First-principles data

- freestanding ZnO thin film with (101̄0) orientation and 6 cation layers derived from the wurtzite structure (P63mc), dopants in the surface cation layer: 1 Ca for Zn in a bare 2×1 cell of 34 Å²: LDA on r2SCAN+rVV10 geometries (remark: the same calculation in r2SCAN+rVV10 missed its lab check) energy change on moving Ca from the film's middle to the site, negative if favorable -0.362 eV per Ca
- free-standing (001) slab of monoclinic (P21/c) HfO₂ with 6 cation layers, 2×1 surface cell, unpassivated surfaces, 1 Ca_Hf and 1 V_O per 53 Å² supercell, dopants in the first (outermost) cation layer: LDA on r2SCAN+rVV10 geometries (remark: the same calculation in r2SCAN+rVV10 missed its lab check) energy change on moving Ca from the film's middle to the site, negative if favorable -2.892 eV per Ca